Y<sub>4</sub>AuTeSe<sub>2</sub> in P2/m was studied in r2SCAN+rVV10, where its colour CIELAB (L*) equals 66, its colour CIELAB (a*) equals 0.00, its colour CIELAB (b*) equals 10 and its colour CIELAB (C*) equals 10.

Within r2SCAN+rVV10, SnAs<sub>2</sub>Po<sub>4</sub> in R-3m is found to have a colour CIELAB (L*) of 95, a colour CIELAB (a*) of 0.00, a colour CIELAB (b*) of 0.00 and a colour CIELAB (C*) of 0.00.

Within r2SCAN+rVV10, BaHfSe<sub>3</sub> (barium hafnium selenide) in C222<sub>1</sub> is found to have a colour CIELAB (L*) of 59, a colour CIELAB (a*) of -1, a colour CIELAB (b*) of -8 and a colour CIELAB (C*) of 9.

BaRh<sub>2</sub>Bi<sub>2</sub> intermetallic in P2<sub>1</sub>/m was studied in r2SCAN+rVV10, where its colour CIELAB (L*) equals 75, its colour CIELAB (a*) equals 1, its colour CIELAB (b*) equals 14 and its colour CIELAB (C*) equals 14.